First-principles data

According to PBEsol, Ba2AgCuTe2F2 in P-4m2 (under 3 GPa pressure) has a volume of 22 Å³/atom. At the PBEsol+U level, MgCdZnTeO6 in R3 shows a mean clamped-ion dielectric constant of 4.129, a static refractive index n(0) averaged over directions of 2.032 and a birefringence Δn (ne − no) of -0.049. According to LDA, Ba2ZrSnO6 in R-3 has a volume of 14 Å³/atom. According to PBE0, In2Al4P3As3 in P3m1 (+2% equibiaxial strain in (0001)) has a calculated min. direct gap of 2.366 eV. At the r2SCAN level, CaAl2Ge2O8 in P-3 (remark: without LO-TO splitting) shows a top zone-centre optical mode of 1080 1/cm. At the r2SCANh+SOC level, CaMgZn2Bi2N6 in P1 shows a volume of 15 Å³/atom. At the HSE06 level, BeAl2Te4 in I-4 (remark: doubtful: it includes the strain energy of another functional's geometry) shows a formation energy from the elements of -0.5 eV per atom. At the SCAN level, RbLiHgTe2 in Cmme shows a calculated Eg of 1.7 eV. According to PBEsol, NiCu5 in P2/m has a softest optical mode frequency at q = 0 (negative if unstable) of 105.0 1/cm. At the PET-OMat-S+D3(BJ) (machine-learned potential) level, TeS2 in P-3m1 (-1.5% biaxial strain in the (0001) plane) shows an elastic strain energy of 4.537 meV/atom and an average in-plane stress (tensile positive) of -2.039 GPa. At the HSE06 level, LaGaZn in C2/m (fixed LaGaAl cell) shows a calculated Eg of 0.0 eV. At the rVV10 level, VCl2 in C2/m shows a volume of 21 Å³/atom. According to r2SCAN, FeSi in P6/mmm has a magnetic moment per atom of 0.7 μ_B/atom. Experiment gives FeSi (phase not stated) a saturation moment per atom of 0.1 μB (5 K, disordered alloy, per Fe atom, magnetisation measurements). At the r2SCAN+D3(BJ)+SOC level, RbCsSc2Se4 in P-6m2 shows a calculated min. direct gap of 2.303 eV. According to BEEF-vdW, TiPtS2Se2 in P-3m1 (remark: doubtful: it relaxed to a cell whose proportions differ from the given one's by over 8%) has a C33 of 11.59 GPa, a C44 of 4.09 GPa and a Poisson's ratio (Voigt–Reuss–Hill average) of 0.229. At the r2SCAN level, Li3Sc3Ag3Al2Ga in Imm2 shows a mass density of 4.993 g/cm^3, an avg. NN distance rNN of 2.770 angstrom, an a-axis lattice constant of 4.555 angstrom, a cell length b of 13.67 angstrom, a unit-cell edge length c of 6.443 angstrom and an Al–neighbour distance averaged over the 8 closest atoms of 2.789 angstrom.